When Al on Si's site next to Al on Si's site in α-quartz SiO2 in P3221 is calculated with r2SCAN meta-GGA, the transition level above valence band (0/-1) is 0.59 eV.
We ran HSE06 hybrid DFT on a tellurium-on-antimony antisite in tetradymite-type Sb2Te2Se in R-3m, no. 166 (remark: further charges may be stable) and found that its transition level above valence band (+1/-1) is 0.25 eV and its transition level below conduction band (+1/-1) is 0.10 eV.